Compound; Space group; Case; Theory; Remark; Result
Hf2Zn2Ga; Cmmm; -; mTASK; -; density of states within about 0.2 eV of the Fermi level 0.352 states/eV per atom
Se; Pm-3m; -; LDA; -; "density of states within about 0.2 eV of the Fermi level 0.476 states/eV per atom; mean Fermi velocity 16.34 10⁵ m/s"
tetragonal Al1 Ru5 Ti4; P4/mmm, #123; -; vdW-DF3-opt1; -; density of states within about 0.2 eV of the Fermi level 0.278 states/eV per atom
orthorhombic As1 La2 Pd1; Cmcm, #63; -; v2-sregTM; -; density of states within about 0.2 eV of the Fermi level 0.658 states/eV per atom
Nb2 W1; -; (001) slab, ~10 Å thick, outermost Nb replaced by Si; HSE06; -; density of states within about 0.2 eV of the Fermi level 0.516 states/eV per atom
tetragonal Ge2 Hf1 Sc2; P4/mbm, #127; -; r2SCAN; -; density of states within about 0.2 eV of the Fermi level 0.813 states/eV per atom
orthorhombic Ag1 Au2 Ge1 Sr1; Imm2, #44; -; AM05; -; density of states within about 0.2 eV of the Fermi level 0.422 states/eV per atom
monoclinic Au4 Pd1 Sc1; C2/m, #12; -; HSE12s; -; density of states within about 0.2 eV of the Fermi level 0.345 states/eV per atom
PtZnIn; F-43m; (110) surface, 10.9 Å film; TM; doubtful: the k-mesh, or the interpolation on it, may be too coarse; density of states within about 0.2 eV of the Fermi level 0.452 states/eV per atom
orthorhombic Mg1 Pd1 Sr1; Pnma, #62; (100) slab, 15.0 Å slab; PBEsol; doubtful; density of states within about 0.2 eV of the Fermi level 0.491 states/eV per atom
Mg2RhAu; P4/mmm; (110) surface, 13.7 Å film; r2SCAN; -; density of states within about 0.2 eV of the Fermi level 0.329 states/eV per atom
monoclinic Fe3 Ni2 Pt4; C2/m, #12; -; r2SCAN; -; "density of states within about 0.2 eV of the Fermi level 0.600 states/eV per atom; spin polarisation near the Fermi level -56.99 %; largest spin moment on one atom 3.383 μB"
rhombohedral Co1 Fe3 Ni3; R3m, #160; (11-20) slab, 4.9 Å slab; r2SCAN; -; "density of states within about 0.2 eV of the Fermi level 0.800 states/eV per atom; spin polarisation near the Fermi level -61.94 %; largest spin moment on one atom 3.242 μB"
cubic Br6 Rb2 W1; Fm-3m, #225; (111) slab, 6.0 Å slab; PBEsol; -; density of states within about 0.2 eV of the Fermi level 1.246 states/eV per atom
Ba2CuO4; I4/mmm; (001) surface, 12.8 Å film; PBEsol; -; density of states within about 0.2 eV of the Fermi level 0.692 states/eV per atom
BaSr4Ca8; C2/m; (110) surface, 10.3 Å film; HSE12; -; density of states within about 0.2 eV of the Fermi level 0.949 states/eV per atom
tetragonal Al1 Y2 Zn1; P4/mmm, #123; (110) slab, 7.5 Å slab; PBEsol; -; density of states within about 0.2 eV of the Fermi level 0.820 states/eV per atom
tetragonal Ge2 Ru2 Sr1; I4/mmm, #139; (101) slab, 11.9 Å slab; r2SCAN; -; density of states within about 0.2 eV of the Fermi level 0.500 states/eV per atom
rhombohedral Ba1 La2 Pt1; R-3m, #166; (11-20) slab, 4.2 Å slab; optB88-vdW; -; density of states within about 0.2 eV of the Fermi level 1.365 states/eV per atom
CoNi2Al4; C2/m; (100) surface, 8.7 Å film; SOGGA; -; density of states within about 0.2 eV of the Fermi level 0.383 states/eV per atom
orthorhombic Al2 Au2 U1; Cmme, #67; -; MS0; not the ground state; "density of states within about 0.2 eV of the Fermi level 0.815 states/eV per atom; spin polarisation near the Fermi level 33.68 %; largest spin moment on one atom 2.604 μB"
rhombohedral Ni3 Pd1; R-3m, #166; -; vdW-DF2; -; "density of states within about 0.2 eV of the Fermi level 1.556 states/eV per atom; mean Fermi velocity 2.560 10⁵ m/s; spin polarisation near the Fermi level -74.27 %; largest spin moment on one atom 0.652 μB"
V2Ir3Al; P4/mmm; (110) surface, 3.9 Å film; PBEsol; -; density of states within about 0.2 eV of the Fermi level 1.076 states/eV per atom
Y4SnTe4; C2/m; (010) surface, 6.4 Å film; PBEsol; -; density of states within about 0.2 eV of the Fermi level 0.673 states/eV per atom